Calculated properties

A surface Hf atom (bonded to 6 O, and to O of the adsorbate; 3.1 Å below the adsorbate-free surface's top heavy atom) beside intact adsorbed SOCl2 on amorphous HfO2 with 6.7 OH per nm² (coverage 0.84 per nm²) was studied in r²SCAN on r²SCAN+rVV10 geometries (remark: one small patch, and a learned potential made the glass; at best metastable, as a reacted form is lower), where its ground-state Bader charge of Hf equals 2.64 e and its Bader charge on core-ionised Hf, counting the hole's positive charge equals 2.79 e.